According to SevenNet-0 (machine-learned potential), the (010) surface of SnGeO4 (space group Cmmm) (9.8 Å film) has a surface energy of 0.98 J/m2. According to DFT-PBEsol, TiTaRu2 intermetallic (space group P4/mmm) has a lattice constant a of 3.064 Å, a lattice constant c of 6.300 Å, a density of 12.10 g/cm³, a mean distance to the nearest neighbour of 2.660 Å and a shortest distance between two atoms of 2.641 Å. At the r²SCAN+D3(BJ) level, a two-dimensional crystal of HfSnSe4 (hafnium tin selenide) (space group P2/m) (3L) shows a mean distance to the nearest neighbour of 2.676 Å, a height between the outermost atoms of 15.64 Å and a mean spacing of the layers of 6.253 Å. According to PET-MAD-S 1.6 (machine-learned potential), HfSn5C6 (hafnium tin carbide) (space group P31m) has a shear modulus (Hill average) of 75.26 GPa, a Young's modulus (Hill average) of 190.7 GPa, a highest zone-centre vibration of the computed cell of 682.4 cm⁻¹, a Poisson's ratio (Hill average) of 0.267, a longitudinal speed of sound in a polycrystal of 5.702 km/s and a transverse speed of sound in a polycrystal of 3.217 km/s.